Calculated properties

With r2SCAN, we obtain for Ba2NdCu2NbO8 in P4/mmm, no. 123 a density of states within about 0.4 eV of the Fermi level of 0.370 states/eV per atom, a spin polarisation near the Fermi level of 66.89 % and a largest spin moment on one atom of 2.649 μB. In the lab, Ba2NdCu2NbO8 (phase not stated) shows an ordered moment of 0.74 μB (powder, for Nd, along c, saturation moment, neutron diffraction). Calculations on Sr$_2$IrNi$_3$Sn$_4$ in P-4m2, #115 with r²SCAN+rVV10 yield a density of states within about 0.4 eV of the Fermi level of 0.572 states/eV per atom. With r2SCAN, we obtain for the Ar$_{\mathrm{i}}$ (q = 0) defect in Nb$_4$InGaC$_2$ in P-6m2, #187 (32-atom cell) a density of states within about 0.4 eV of the Fermi level of 0.396 states/eV per atom. Calculations on a neutral C interstitial in Sr2MgIn7 in P-4m2 (30-atom cell) with vdW-DF yield a density of states within about 0.4 eV of the Fermi level of 0.341 states/eV per atom. With r²SCAN+rVV10, we obtain for ruthenium a density of states within about 0.4 eV of the Fermi level of 0.788 states/eV per atom. With PBEsol, we obtain for LuScMn$_4$C$_4$ in F222, #22 a density of states within about 0.4 eV of the Fermi level of 0.711 states/eV per atom and a highest zone-centre vibration of the computed cell of 845.3 cm⁻¹. With r2SCAN, we obtain for Ti$_3$TaWC$_5$ in R3m, #160 a density of states within about 0.4 eV of the Fermi level of 0.284 states/eV per atom. With PBEsol, we obtain for a neutral Sn vacancy in AgInSn in P2/m (24-atom cell) a density of states within about 0.4 eV of the Fermi level of 0.387 states/eV per atom. With r2SCAN, we obtain for the V$_{\mathrm{Co}}$ (q = 0) defect in SrCo$_2$Ga$_2$ in I4/mmm, #139 (25-atom cell) a density of states within about 0.4 eV of the Fermi level of 0.682 states/eV per atom. With r²SCAN+SOC, we obtain for hexagonal pentaniobium trisilicide a density of states within about 0.4 eV of the Fermi level of 0.650 states/eV per atom. With r2SCAN, we obtain for the Cd$_{\mathrm{Pd}}$ defect (site 3 of 3) in FePd$_3$ in C2/m, #12 (1 in 24) a density of states within about 0.4 eV of the Fermi level of 0.609 states/eV per atom, a spin polarisation near the Fermi level of -47.34 %, a net spin moment of the cell of 34.27 μB and a largest spin moment on one atom of 3.599 μB. With optB88-vdW, we obtain for Sr$_4$Ca$_4$La$_8$In$_{15}$Sn in R3m, #160 a density of states within about 0.4 eV of the Fermi level of 0.712 states/eV per atom. With LDA, we obtain for Ti3Sn in Pm-3m a density of states within about 0.4 eV of the Fermi level of 1.446 states/eV per atom. With OFR2, we obtain for the Ta$_{\mathrm{Hf}}$ defect in HfSnSe$_2$Te$_2$ in P-3m1, #164 (1 in 4) a density of states within about 0.4 eV of the Fermi level of 0.253 states/eV per atom. Calculations on Ti$_6$NO$_2$ in P-31m, #162 with PBEsol yield a density of states within about 0.4 eV of the Fermi level of 0.691 states/eV per atom. Calculations on the Mo$_{\mathrm{Ti}}$ defect in ScHfTi$_2$Sb$_2$ in I4mm, #107 (1 in 10) with PBEsol yield a density of states within about 0.4 eV of the Fermi level of 0.762 states/eV per atom. Calculations on the In$_{\mathrm{Zn}}$ defect (8-fold site) in Ca$_2$Zn$_3$Ga$_4$Sn in C222, #21 (1 in 9) with r2SCAN yield a density of states within about 0.4 eV of the Fermi level of 0.234 states/eV per atom. Calculations on a neutral Hf vacancy (3-fold site) in Hf3AlC2 MAX phase in P63/mmc (36-atom cell) with r2SCAN yield a density of states within about 0.4 eV of the Fermi level of 0.272 states/eV per atom. Calculations on Ti$_5$Ge$_3$ in Fmmm, #69 with LDA yield a density of states within about 0.4 eV of the Fermi level of 1.068 states/eV per atom. Calculations on Y5Ni2As in Fmmm with PBEsol yield a density of states within about 0.4 eV of the Fermi level of 0.911 states/eV per atom. Calculations on the Sn$_{\mathrm{Ga}}$ defect in TaNiGa in P31m, #157 (1 in 9) with SG4 yield a density of states within about 0.4 eV of the Fermi level of 0.618 states/eV per atom. With PBEsol, we obtain for In substituting for Sb in PtSbSe in P213 (1 in 16) a density of states within about 0.4 eV of the Fermi level of 0.405 states/eV per atom. Calculations on the W$_{\mathrm{Ta}}$ defect (site 1 of 3) in Hf$_2$Ta$_5$C$_7$ in R-3m, #166 (20% W) with HSE06 yield a density of states within about 0.4 eV of the Fermi level of 0.231 states/eV per atom. Calculations on the V$_{\mathrm{Ta}}$ (q = 0) defect in Hf$_2$TaS$_2$Se$_4$ in P3m1, #156 (36-atom cell) with r²SCAN+rVV10 yield a density of states within about 0.4 eV of the Fermi level of 0.175 states/eV per atom. With r2SCAN, we obtain for Nb$_2$V$_3$Al in R-3m, #166 a density of states within about 0.4 eV of the Fermi level of 1.047 states/eV per atom. Calculations on the Pd$_{\mathrm{Pt}}$ defect in Hf$_2$V$_3$Pt in R-3m, #166 (1 in 4) with r²SCAN+rVV10 yield a density of states within about 0.4 eV of the Fermi level of 0.812 states/eV per atom. With HSE06, we obtain for InGaSbBi in I212121 a density of states within about 0.4 eV of the Fermi level of 0.039 states/eV per atom. With rMS-RPBEl, we obtain for Np$_3$Se$_4$ in I-43d, #220 a density of states within about 0.4 eV of the Fermi level of 2.342 states/eV per atom, a spin polarisation near the Fermi level of 99.14 % and a largest spin moment on one atom of 4.096 μB. Calculations on TaW$_4$ in I4/m, #87 with PBEsol yield a density of states within about 0.4 eV of the Fermi level of 0.386 states/eV per atom. Calculations on CdMo23Ir8 in I-4m2 with PBEsol yield a density of states within about 0.4 eV of the Fermi level of 0.985 states/eV per atom. With r2SCAN, we obtain for Pd$_3$In in Pm-3m, #221 a density of states within about 0.4 eV of the Fermi level of 0.712 states/eV per atom. Calculations on the Mo$_{\mathrm{Nb}}$ (q = 0) defect in NbW$_2$Mo$_5$ in I4/mmm, #139 (32-atom cell) with PBEsol yield a density of states within about 0.4 eV of the Fermi level of 0.532 states/eV per atom.